We ran r2SCAN meta-GGA on the (110) surface of Fe1 Ru2 Si1 [#225] and found that its surface formation energy is 2.49 J m-2.
When the (101) surface of Na2HgGeTe4 [I-4] is calculated with r2SCAN meta-GGA, the surface formation energy is 0.18 J m-2.
When the (110) surface of La1 O12 Y7 [#15] is calculated with r2SCAN meta-GGA, the surface formation energy is 1.22 J m-2.
When the (210) surface of C15 ZrFe2 [Fd-3m] is calculated with r2SCAN meta-GGA, the surface formation energy is 2.51 J m-2.
We ran r2SCAN meta-GGA on the (10-13) surface of C2 Ti3 [#164] and found that its surface formation energy is 2.05 J m-2.
We ran r2SCAN meta-GGA on the (310) surface of cesium tetraperoxotantalate(V) [#121] (remark: perhaps lowered by a distortion) and found that its surface formation energy is 0.51 J m-2.
When the (100) surface of In2 O7 Sr4 [#14] is calculated with r2SCAN meta-GGA, the surface formation energy is 0.59 J m-2.
When the (102) surface of Mn3Fe [P4/mmm] is calculated with r2SCAN meta-GGA, the surface formation energy is 2.12 J m-2.
When the (0001) surface of Au1 Tc5 Zr6 [#164] is calculated with r2SCAN meta-GGA, the surface formation energy is 1.85 J m-2.
We ran r2SCAN meta-GGA on the (102) surface of ZrCuSiAs-type LaMnAsO and found that its surface formation energy is 0.80 J m-2.
When the (331) surface of Co4 Ta1 V1 [#216] is calculated with r2SCAN meta-GGA, the surface formation energy is 2.87 J m-2.
We ran r2SCAN+rVV10 on the (100) surface of In1 Sb1 Te4 [#12] and found that its surface formation energy is 0.21 J m-2.
When the (221) surface of MgZr2Ga2 [P4/mbm] is calculated with r2SCAN meta-GGA, the surface formation energy is 1.84 J m-2.
When the (210) surface of mercury thioindate [#227] is calculated with r2SCAN meta-GGA, the surface formation energy is 0.49 J m-2.
We ran r2SCAN+rVV10 on the (11-3) surface of cryolite (sodium aluminum hexafluoride) and found that its surface formation energy is 0.70 J m-2.
We ran r2SCAN meta-GGA on the (11-23) surface of Co4 Cu1 Ti3 [#166] and found that its surface formation energy is 2.58 J m-2.
When the (210) surface of Ni2MnAl [Fm-3m] is calculated with r2SCAN meta-GGA, the surface formation energy is 2.22 J m-2.
When the (0001) surface of Ir3 Re1 [#194] is calculated with r2SCAN meta-GGA, the surface formation energy is 2.60 J m-2.
We ran r2SCAN meta-GGA on the (103) surface of Ca2PtN2 [Immm] and found that its surface formation energy is 1.01 J m-2.
When the (010) surface of orthorhombic calcium zirconium trioxide is calculated with r2SCAN meta-GGA, the surface formation energy is 1.30 J m-2.
We ran r2SCAN+rVV10 on the (213) surface of scheelite-type rubidium perrhenate and found that its surface formation energy is 0.34 J m-2.
We ran r2SCAN+rVV10 on the (211) surface of Al2SiTe [I-42d] and found that its surface formation energy is 0.89 J m-2.
We ran r2SCAN+rVV10 on the (20-3) surface of Ho4 Mg1 S7 [#12] and found that its surface formation energy is 0.83 J m-2.
When the (170) surface of Cu1 Hf2 Si4 [#63] is calculated with r2SCAN+rVV10, the surface formation energy is 2.00 J m-2.